According to HSE06, AgAuLa2O6 (Pm) (remark: doubtful: it includes the strain energy of another functional's geometry) has a mixing enthalpy with respect to Ama2 LaAuO3 and Ama2 LaAgO3 of -1.797 meV atom⁻¹.